DFT results

Within AM05, GaAl2N3 (Imm2) (remark: doubtful: it includes the strain energy of another functional's geometry) is found to have a formation energy of -1.05 eV per atom.

ZrTiZn (P4/mmm) was studied in r2SCAN+SOC, where its formation energy equals -0.17 eV per atom.

Within DFT (PBEsol), SrPt2GaAl (I-4m2) is found to have a formation energy of -0.88 eV per atom.

Within DFT-LDA, Ca4MgAg (P4/mmm) is found to have a formation energy of -0.14 eV per atom.

SrAu2Cd (R-3m) was studied in SevenNet-0 (machine-learned potential), where its formation energy equals -0.59 eV per atom.

Within SevenNet-l3i5 (machine-learned potential), ordered Mg1.5Zn0.5SiO4 (R-3m) is found to have a formation energy of -2.54 eV per atom.

NaSe2F2 (C2/m) was studied in DFT (PBEsol), where its formation energy equals -1.31 eV per atom.

SnZn4S5 (Imm2) was studied in MACE-MPA-0 (machine-learned potential), where its formation energy equals -0.65 eV per atom.

LaHfAu2Ga2 (P-6m2) was studied in LDA+SOC (remark: doubtful: it includes the strain energy of another functional's geometry), where its formation energy equals -0.71 eV per atom.

ordered Cd0.25Zn0.75Se0.25Te0.75 (R3m) was studied in DFT-LDA (remark: doubtful: it includes the strain energy of another functional's geometry), where its formation energy equals -0.41 eV per atom.

In2AlSb3 (Cm) was studied in PET-OMAD-S (machine-learned potential), where its formation energy equals 0.01 eV per atom.

Within DFT-LDA, Ti2N2S (P-3m1) is found to have a formation energy of -1.72 eV per atom.

Within MS2, SrIr2As2 (I4/mmm) (remark: doubtful: it includes the strain energy of another functional's geometry) is found to have a formation energy of -0.58 eV per atom.

SrGe4Se2S3 (Immm) was studied in r2SCAN+rVV10+SOC, where its formation energy equals -0.58 eV per atom.

Within r2SCAN meta-GGA, NbPdAl (P6_3/mmc) is found to have a formation energy of -0.51 eV per atom.

Nb4Rh (I4/m) was studied in r2SCAN meta-GGA, where its formation energy equals -0.22 eV per atom.